Computed values

HSE06 hybrid DFT predicts that indium antimonate (I41md, tetragonal) has a complexity factor of the electrons in HSE06 of 1, an electron mass in HSE06, in the lightest direction of 0.23 mₑ, an electron mass in HSE06, in the heaviest direction of 0.27 mₑ, an assured complexity factor of the electrons in HSE06 of 1, an assured density-of-states mass of the electrons in HSE06 of 0.25 mₑ and a least vertical distance from the electrons' band to the next, near its edge, in HSE06, up to 5 eV of 4.33 eV.
HSE06 hybrid DFT predicts that beta-tellurium trioxide has a complexity factor of the electrons in HSE06 of 1, an electron mass in HSE06, in the lightest direction of 0.43 mₑ, an electron mass in HSE06, in the heaviest direction of 0.57 mₑ, an assured complexity factor of the electrons in HSE06 of 1, an assured density-of-states mass of the electrons in HSE06 of 0.50 mₑ and a least vertical distance from the electrons' band to the next, near its edge, in HSE06, up to 5 eV of 4.76 eV.
HSE06 hybrid DFT gives Sn2GeN4 (Fd-3m) a complexity factor of the electrons in HSE06 of 1, an electron mass in HSE06, in the lightest direction of 0.16 mₑ, an electron mass in HSE06, in the heaviest direction of 0.16 mₑ, a least vertical distance from the electrons' band to the next, near its edge, in HSE06 of 0.46 eV, an assured complexity factor of the electrons in HSE06 of 1 and an assured density-of-states mass of the electrons in HSE06 of 0.16 mₑ.
HSE06 hybrid DFT predicts that Ga7AlSb8 (F-43m, cubic) has a complexity factor of the electrons in HSE06 of 0.9, an electron mass in HSE06, in the lightest direction of 0.07 mₑ, an electron mass in HSE06, in the heaviest direction of 0.07 mₑ, a least vertical distance from the electrons' band to the next, near its edge, in HSE06 of 0.03 eV, an assured complexity factor of the electrons in HSE06 of 0.9 and an assured density-of-states mass of the electrons in HSE06 of 0.06 mₑ.
HSE06 hybrid DFT gives BiMgZnInO6 (R3, rhombohedral) a complexity factor of the electrons in HSE06 of 1, an electron mass in HSE06, in the lightest direction of 0.30 mₑ, an electron mass in HSE06, in the heaviest direction of 0.31 mₑ, an assured complexity factor of the electrons in HSE06 of 1, an assured density-of-states mass of the electrons in HSE06 of 0.30 mₑ and a least vertical distance from the electrons' band to the next, near its edge, in HSE06, up to 5 eV of 4.34 eV.